Computed values

- NbAg (Cmmm), on the lattice of MoAg: optB88-vdW density of states within about 0.2 eV of the Fermi level 0.738 states/eV per atom
- ScInSe₂Te, 2D sheet, lattice parameters set to ScAsSe₂Te values: PBE density of states within about 0.2 eV of the Fermi level 0.168 states/eV per atom
- Ag₂BiSb (P6̄m2, No. 187): PBE density of states within about 0.2 eV of the Fermi level 0.435 states/eV per atom, mean Fermi velocity 7.920 10⁵ m/s
- FeSbS₂Se₂ (P6̄m2, No. 187): LDA (remark: not the ground state) density of states within about 0.2 eV of the Fermi level 0.605 states/eV per atom, spin polarisation near the Fermi level -32.39 %, largest spin moment on one atom 1.900 μB
- Ba₂TiRuO₆ (P4/mmm, No. 123), lattice parameters set to Sr₂TiRuO₆ values: PBEsol density of states within about 0.2 eV of the Fermi level 0.358 states/eV per atom
- NbMoS2Se2 (P3m1), +0.8% biaxial strain in the (0001) plane: GFN1-xTB (tight binding) density of states within about 0.2 eV of the Fermi level 0.791 states/eV per atom, energy relative to the unstrained cell 1.140 meV/atom, mean in-plane stress, positive in tension 1.139 GPa
- TaNbC₂ (P3̄m1, No. 164): r²SCAN density of states within about 0.2 eV of the Fermi level 0.376 states/eV per atom, mean Fermi velocity 4.792 10⁵ m/s
- GaB₂N₂As (P3m1, No. 156), external pressure of 7.5 GPa: PBEsol density of states within about 0.2 eV of the Fermi level 0.064 states/eV per atom
- Ag₃CdNiSe₄ (P4̄3m, No. 215), +0.5% uniaxial strain parallel to [001]: LDA density of states within about 0.2 eV of the Fermi level 0.778 states/eV per atom, spin polarisation near the Fermi level -0.69 %, largest spin moment on one atom 0.587 μB
- GeZrBi2Br2, sheet: MS2 (remark: doubtful) density of states within about 0.2 eV of the Fermi level 0.477 states/eV per atom
- Zr2CS MAX phase (P63/mmc), +2.4% biaxial strain in the (11-20) plane, other dimensions held: PBEsol density of states within about 0.2 eV of the Fermi level 0.203 states/eV per atom, energy relative to the unstrained cell 22.19 meV/atom, mean in-plane stress, positive in tension 9.471 GPa
- Mn₂OTe (P3m1, No. 156): PBE (remark: doubtful) density of states within about 0.2 eV of the Fermi level 0.535 states/eV per atom
- Ag₃In (Cmmm, No. 65): WC (remark: doubtful) density of states within about 0.2 eV of the Fermi level 0.315 states/eV per atom, mean Fermi velocity 10.40 10⁵ m/s
- CoNiAu2Sn4 (C2/m), -4.5% biaxial strain in the (001) plane, other dimensions held: WC density of states within about 0.2 eV of the Fermi level 0.446 states/eV per atom, energy relative to the unstrained cell 75.71 meV/atom, mean in-plane stress, positive in tension -15.87 GPa
- Ag₂Li₃F₅ (I4/mmm, No. 139), external pressure of 4.5 GPa: PBEsol (remark: doubtful) density of states within about 0.2 eV of the Fermi level 0.225 states/eV per atom
- Fe2Pt3 (I4/mmm), on the lattice of Fe2Ni3: PBE density of states within about 0.2 eV of the Fermi level 0.988 states/eV per atom, largest spin moment on one atom 2.256 μB
- Hg₂Bi (Fd3̄m, No. 227): PBEsol density of states within about 0.2 eV of the Fermi level 0.522 states/eV per atom
- LuLaTe₆, 2D sheet, biaxially strained in plane by -0.75%: vdW-DF-C09 (remark: doubtful) density of states within about 0.2 eV of the Fermi level 0.250 states/eV per atom
- B2 TiRu (Pm3̄m, No. 221), +0.8% biaxial strain parallel to (110): PBEsol density of states within about 0.2 eV of the Fermi level 0.268 states/eV per atom, mean Fermi velocity 6.559 10⁵ m/s, energy relative to the unstrained cell 2.133 meV/atom, mean in-plane stress, positive in tension 2.955 GPa
- TaWMo₃P₅ (P3m1, No. 156): MS2 density of states within about 0.2 eV of the Fermi level 0.375 states/eV per atom
- SnGe (I4̄m2, No. 119): r²SCAN density of states within about 0.2 eV of the Fermi level 0.406 states/eV per atom, mean Fermi velocity 12.99 10⁵ m/s
- Zr₆AlSb (C2/m, No. 12), +2% biaxial strain parallel to (001): PBEsol density of states within about 0.2 eV of the Fermi level 1.059 states/eV per atom, energy relative to the unstrained cell 5.328 meV/atom, mean in-plane stress, positive in tension 2.193 GPa
- TaWSSe₃ (P3m1, No. 156): PBEsol density of states within about 0.2 eV of the Fermi level 0.444 states/eV per atom
- Pt₃Pd₂Ni₂ (R3m, No. 160): r²SCAN density of states within about 0.2 eV of the Fermi level 0.811 states/eV per atom, spin polarisation near the Fermi level -14.63 %, largest spin moment on one atom 1.103 μB